Computed values

Q: What does r2SCAN meta-GGA give for beta-silver gallium oxide ((100) plane strained biaxially by +1%, remaining dimensions unchanged)?
A: The average electron effective mass is 0.22 m_0.

Task: estimate the GGA-PBEsol result for gamma-NOTa (+0.75% shear deformation between [100] and [010]).
Answer: average electron effective mass 1.17 m_0